Simulation summary

SnSi2 (Imma), -2.25% biaxial strain in the (001) plane; MACE-MPA-0 (machine-learned potential); average volume per atom 24.2 Å^3/atom
ScRhPt2 (P4/mmm, #123), ε_[100] = +1%, uniaxial; HISS; theoretical electronic band gap 0.00 eV
IrSeF (R3m, #160); optB88-vdW; theoretical electronic band gap 0.87 eV
Hg4SSe2Te (Pmm2); Stillinger-Weber (force field); average volume per atom 28.6 Å^3/atom
Cu3AsSe4 (P-43m, #215), 0.5 GPa; mBEEF; theoretical electronic band gap 0.00 eV; vs experiment: Cu3AsSe4 (I-42m) at ambient pressure: band gap = 0.88 eV (298 K)
InNbCu4 (F-43m, #216); DFT (r2SCAN); density ρ 9.086 g/cm³; mean nearest-neighbor separation 2.598 angstrom; a 6.963 angstrom; mean bond length between the In site and its 16 nearest neighbours 2.920 angstrom
BaAg2S2 (I41/amd); hybrid DFT (HSE06); theoretical electronic band gap 3.16 eV
Nb8Au (I4/mmm); hybrid DFT (HSE06); average volume per atom 17.8 Å^3/atom
Ga2Al3As3Sb2 (Imm2), +1.5% biaxial strain in the (001) plane; DFT (r2SCAN); average volume per atom 25.7 Å^3/atom
Ti2WB6 (R-3m); DFT (r2SCAN); lowest zone-center optical phonon frequency (negative if imaginary) 205.0 1/cm
InAu2Sb (Pm, #6), ε_[010] = -1.5%, uniaxial; HSEsol+SOC (remark: doubtful: it relaxed to a cell whose proportions differ from the given one's by over 8%); DOS near EF (about ±0.2 eV) 0.317 states/eV per atom; Fermi-surface average of vF 10.21 10⁵ m/s; strain energy 0.607 meV per atom; longitudinal stress in uniaxial tension (+) or compression (−) -0.598 GPa
AgNi2VS4 (P-42m, #111), ε_[110] = +1.2%, uniaxial; DFT-PBEsol; DOS near EF (about ±0.2 eV) 0.805 states/eV per atom; spin polarisation near the Fermi level -43.58 %; max. atomic spin moment ms 0.486 Bohr magnetons; strain energy 0.337 meV per atom; longitudinal stress in uniaxial tension (+) or compression (−) 0.448 GPa